| compound | symmetry | case | functional | remark | result |
|---|---|---|---|---|---|
| (100)-oriented tetragonal Al₃Sn surface | I4/mmm, No. 139 | slab thickness = 8.5 Å | DFT-PBE | - | electronic density of states near the Fermi level (within about 0.2 eV) 0.502 states/eV per atom |
| orthorhombic V₂CoNiSiGe | I2₁2₁2₁, No. 24 | - | SevenNet-l3i5 (machine-learned potential) | - | speed of sound (shear waves, polycrystal) 2.474 km/s; Debye temperature ΘD from the average sound velocity 347.8 K |
| (112̄0)-oriented rhombohedral Al₂AsSb surface | R3m, No. 160 | slab thickness = 6.3 Å | hybrid DFT (HSE06) | - | IP 5.5 eV |
| (110)-oriented tetragonal MnFe surface | P4/mmm, No. 123 | slab thickness = 6.9 Å | DFT-PBEsol | doubtful | γ_surf 3.8 J m-2 |